first reaction intermediate formed when the NH2O⁻ ion cleaves the Si-Ge bond of SiH(GeH3)(OH)-GeH3 (a model cluster for SiGe) in aqueous solution, 3 further explicit waters, etchant at 1 mol/L, associative path; at this point: adduct by ωB97M-V/SMD//B3LYP-D4 => Si-Ge Wiberg bond order (bond to the leaving group) 0.89, intrinsic atomic orbital charge on the central Si 0.97 e, intrinsic atomic orbital charge on the leaving Ge 0.13 e
transition state for cleaving the Si-Ge bond of the SiH2(GeH3)-GeH3 cluster model of SiGe with water in aqueous solution, 1 further explicit water, in pure water, direct path with no adduct; at this point: Si-O forms, Si-Ge breaks and H transfer by ωB97M-V/SMD//B3LYP-D4 => Si-Ge Wiberg bond order (bond to the leaving group) 0.31, intrinsic atomic orbital charge on the central Si 0.74 e, intrinsic atomic orbital charge on the leaving Ge -0.28 e, Si-O Wiberg bond order (forming bond) 0.55